First-principles data

## η-AuSn4 (space group Ccce)
SevenNet-l3i5 (machine-learned potential) results
wavenumber of the lowest-lying optical phonon at the Brillouin zone centre (negative if imaginary): 22.24 cm-1

## Ir2 Mo1 Ti3 (space group Cmmm), (001) biaxial strain, ε = -0.5%
PBEsol results
wavenumber of the lowest-lying optical phonon at the Brillouin zone centre (negative if imaginary): 112.6 cm-1

## Ti2 V1 (space group P-3m1)
PBEsol results
wavenumber of the lowest-lying optical phonon at the Brillouin zone centre (negative if imaginary): -88.53 cm-1

## Fe1 Ni4 (space group Immm), (100) plane strained biaxially by +3%, remaining dimensions unchanged
PET-OMat-S (machine-learned potential) results
wavenumber of the lowest-lying optical phonon at the Brillouin zone centre (negative if imaginary): 106.9 cm-1

## Al1 Co3 W2 (space group Cmmm)
r2SCAN results
remark: doubtful: a missing or small moment may come from starting with too little spin, or none
wavenumber of the lowest-lying optical phonon at the Brillouin zone centre (negative if imaginary): 65.34 cm-1

## Cs2 I4 In1 K1 (space group P2/m)
r2SCAN results
wavenumber of the lowest-lying optical phonon at the Brillouin zone centre (negative if imaginary): 18.21 cm-1
relative permittivity εr (electronic contribution, averaged over directions): 3.241
polarization-averaged long-wavelength refractive index: 1.800

## As1 Cu1 O4 Pb1 (space group P-1), (001) biaxial strain, ε = +1.5%
PBEsol results
wavenumber of the lowest-lying optical phonon at the Brillouin zone centre (negative if imaginary): 45.62 cm-1
relative permittivity εr (electronic contribution, averaged over directions): 4.763
polarization-averaged long-wavelength refractive index: 2.182

## Hf2 In1 N1 (space group P6_3/mmc)
HSE06 results
wavenumber of the lowest-lying optical phonon at the Brillouin zone centre (negative if imaginary): 51.29 cm-1